formula, space group, system, theory, remark, energy per atom referenced to the CuPt-type structure [meV atom⁻¹]
TaAl, Pm-3m, -, EAM (force field), -, 237.8
FePd, Pm-3m, -, MEAM (force field), not the ground state, 181.3
B2 CuTi, -, started as CsCl type, r2SCAN, doubtful: it includes the strain energy of another functional's geometry, -238.7
MgAl, P-6m2, -, WC, -, 15.35
FeNi, Pm-3m, -, EAM (force field), -, -109.4
TiIn, P4/mmm, -, PBEsol, doubtful: it includes the strain energy of another functional's geometry, -164.9
L10 PtCo, -, -, MEAM (force field), -, -52.50
L10 PtNi, "P4/mmm, No. 123", -, PBE, doubtful: it includes the strain energy of another functional's geometry, -37.96